Calculated properties

With transition-state theory on r2SCAN+rVV10, we obtain for the reaction W-O + H2O → W-OH + H-O of one molecule with one W-O bond in amorphous WO3 (at one 1.94 Å bond picked as typical, with the attacked W bonded to 6 O, and the leaving O to 2 W at an angle of 121° to the bond) (remark: not checked against measurements; a learned potential made the glass; other bonds change too; its cells are open ones, with large voids; the highest of 2 saddles; includes the molecule's move from another atom, where it may react more easily; rough, as the saddle's unstable mode wasn't resolved; a higher saddle may lie on the way; no tunnelling or back reaction) a log10 of the pre-exponential factor in s⁻¹ at 25 °C, including the zero-point contribution of 12.1, a log10 of the pre-exponential factor in s⁻¹ at 400 °C, including the zero-point contribution of 11.9 and a log10 of the pre-exponential factor in s⁻¹ at 900 °C, including the zero-point contribution of 11.8.

Calculations on the reaction CH₃OH* + Cl* → CH₃O* + HCl* on Mo(110) precovered with 5.3 Cl per nm² (1.12 nm² cell) with harmonic transition-state theory on rev-vdW-DF2 (remark: this method missed its lab check on clean surfaces' barriers; the layer rearranges into a higher form than its reference, and a lower one may exist) yield a log10 of the forward rate constant in site⁻¹ s⁻¹ at 200 °C and unit coverages of 5.0, a log10 of the forward rate constant in site⁻¹ s⁻¹ at 300 °C and unit coverages of 6.5 and a log10 of the forward rate constant in site⁻¹ s⁻¹ at 400 °C and unit coverages of 7.5.

With r2SCAN on HSE06 geometries, we obtain for Ca on Al's site next to interstitial Cu in α-Al2O3 (R-3c) (charge +1, spin 1/2, about C1 symmetry, nucleus: Cu with 6 O at 1.86 to 2.03 Å and 2 Al at 2.23 to 2.27 Å, part of the defect and with the most spin) a net spin within the atom's Voronoi cell of 0.631 electrons.

Calculations on the third intermediate in the aqueous cleavage of the Si-Si bond of Si(NH2)3-SiH3 (a cluster model of silicon-rich nitride) by HF2⁻ (3 further explicit waters, etchant at 1 mol/L, associative path; at this point: with the bond broken and a new group on the center) with B3LYP-D4/C-PCM yield a Si-Si bond distance (bond to the leaving group) of 5.142 angstrom.

Calculations on the reactant complex of the gas-phase protolysis Ru(Me-amd)2(CO)2 + CH3CH(CH3)OH → Ru(CH3CH(CH3)O)(Me-amd)(CO)2 + HMe-amd (singlet; HMe-amd: N,N'-dimethylacetamidine, Me-amd: N,N'-dimethylacetamidinate) with ωB97X-D3(BJ) yield a molar entropy at 298 K and 1 bar referenced to the isolated reactants of -186.8 J/(mol K) and a q_Hirshfeld (first reactant fragment) of 0.03 e.

Calculations on the (v_{Al}–Nᵢ) defect complex in TiAl₂ (Cmmm) (vacancy on the 4j Al site, with the a axis shorter than b) with r2SCAN + defect scattering theory (remark: not checked against measurements) yield an isotropic average of the dilute-limit defect resistivity per at.% of 33.8 μΩ cm per at.%, a dilute-limit defect resistivity per at.% for current along a of 26.4 μΩ cm per at.%, a b-axis residual resistivity per atomic percent in the dilute limit of 32.7 μΩ cm per at.% and a Δρ0,c per at.% in the dilute limit of 42.3 μΩ cm per at.%.

With r2SCAN+rVV10, we obtain for silver (111) surface, bare before adsorption, with 10.4 × 10¹⁴ N atoms/cm² adsorbed (0.86 nm² cell) (remark: a rebuilt layer, which a real surface needn't reach; this method missed its lab check on level shifts) an electronic work function of 5.99 eV and a work function change relative to the unmodified surface of 1.48 eV.

Calculations on an Al atom (bonded to 4 N at 1.80 to 1.91 Å; 1.8 Å from the defect's centre; 1.4 Å into the Al0.25Ga0.75N from the interface at the N face (000-1) of Al0.25Ga0.75N) at an N dangling bond (backed by two Al and one Ga) (charge -1; 1.1 Å into the Al0.25Ga0.75N from the interface at the N face (000-1) of Al0.25Ga0.75N) in a stack of Al₀.₂₅Ga₀.₇₅N capped with SiO₂ on its polar surfaces with HSE06 (remark: one small model of the interface) yield an aluminum partial atomic charge (IAO scheme, ground state) of 1.08 e.

With CCSD(T)//ωB97X-D3(BJ), we obtain for the gas-phase dissociative ionization e⁻ + Ni(CO)2(NCMe) → Ni(CO)2 + MeCN⁺ + 2 e⁻ (NCMe: acetonitrile) (remark: not checked against measurements; some of this molecule's thresholds have a large triples correction) a thermochemical threshold at 0 K of 13.25 eV.

With PBE0-D3(BJ)//ωB97X-D3(BJ), we obtain for the gas-phase abstraction Rh(MeCp)(chd) + NH2 → Rh(cyclo[C(CH2)CHCHCHCH])(chd) + NH3 (chd: 1,3-cyclohexadiene) (remark: the same calculation in ωB97M-V missed its lab check on transition metals' reaction enthalpies) a H(products) − H(reactants) at 298 K of -67.3 kJ mol⁻¹.

With r2SCAN + T-matrix and Boltzmann transport, we obtain for the Se_{C} defect in cubic diamond (carbon) (charge +1, 1 unpaired electron, no free-carrier scattering, 1e20 defects/cm³) (remark: this method missed its lab check on dopants that give free carriers; leaves out scattering by the defect's spin or reorientation) a κL at 200 K of 583 W m-1 K-1, a κL at 400 K of 352 W m-1 K-1 and a κL at 600 K of 333 W m-1 K-1.

Calculations on SiH3(NiPr2) adsorbed on bare rutile SnO2(110) (coverage 0.78 per nm², intact) with r2SCAN+rVV10 (remark: at best metastable, as a reacted form is lower in r2SCAN+rVV10) yield a length of the shortest adsorbate-to-surface H-Sn bond of 1.94 angstrom, a largest Si-H bond length change, adsorbed minus free molecule of 0.082 angstrom, a largest Si-N bond length change, adsorbed minus free molecule of -0.020 angstrom and a largest C-N bond length change, adsorbed minus free molecule of 0.013 angstrom.

With r2SCAN, we obtain for a Zn atom (bonded to 4 O; 3.39 Å from the defect) at an O vacancy holding one H (charge -1; as H on metal; the missing O was bonded to 2 In and 2 Zn; nearest metals Zn at 1.9 Å, In at 1.9 Å, Zn at 2.1 Å, In at 2.4 Å and Zn at 2.7 Å) in a-InZnO (In:Zn = 1:3) (remark: such values missed their lab check; a learned potential made the glass; it may ionize in a larger cell; metals trap two of the electrons, and in HSE06 such forms are almost never as stable as charge +1) an electric quadrupole interaction constant C_Q(⁶⁷Zn) of 20.6 MHz and an electric field gradient asymmetry parameter of 0.44.

Calculations on Al_Au at the (111) CTB in gold (Fm3̄m) (relative to its site in the bulk) with RPBE on rescaled r2SCAN geometries (VASP) (remark: not checked against measurements) yield an E_site at d = 0.0 Å from the fault center (hexagonal layer) of -0.017 eV and a site energy at 2.4 Å from the fault center (cubic stacking) of -0.007 eV.

With BEEF-vdW on rev-vdW-DF2 geometries, we obtain for an ordered monolayer of the amine C18H39N (R-NH2 → RNH2*, R = octadecyl) on bare tetragonal SrTiO3(001), TiO2-ended (3.3 molecules per nm², 1 per cell) (remark: this kind of calculation missed its lab check; such changes were mostly too negative) a vacuum level shift ΔE_vac on coating, excluding band bending of -2.09 eV.

Calculations on wurtzite AlN co-doped with Mg (16.7% of cation sites) and Ti (16.7% of cation sites) ((0001) film at -1% biaxial strain, one quasi-random Al32Mg8Ti8N48 cell, lowest unconstrained path found for polarization reversal in 48 formula units) with HSE06 on r2SCAN+rVV10 geometries (remark: not checked against measurements) yield an activation barrier for ferroelectric switching of 70.8 meV per formula unit.